amorphous InGaZnO4 (cooled at 270 K/ps), O atom (bonded to 2 In, 1 Ga and 1 Zn; 3.38 Å from the defect) at an O vacancy (charge +2; the missing O was bonded to 1 In, 1 Ga and 1 Zn; nearest metals Zn at 2.1 Å, In at 2.5 Å, Ga at 3.0 Å, Ga at 3.1 Å and Ga at 3.5 Å) | DFT-r2SCAN (remark: not checked against measurements; a learned potential made the glass; without the cell's charged background, about 0.2 eV higher per unit of positive charge; with the core hole its sign may differ) | initial-state ΔBE(O 1s) vs. the O mean in the defect-free film -0.14 eV | initial-state O 1s core-level binding energy shift relative to the same atom in the defect-free structure 0.22 eV